Simulation summary

Sr₂ScO₃Cl [P4/nmm], V_{Cl}⁰ defect, simulation box of 28 atoms | HSE06 | calculated largest energy gap near the Fermi level 2.884 eV | calculated energy separation between the highest filled and lowest empty states 0.901 eV | total spin moment m_s of the cell 1 Bohr magnetons | maximum atom-resolved spin moment 0.040 Bohr magnetons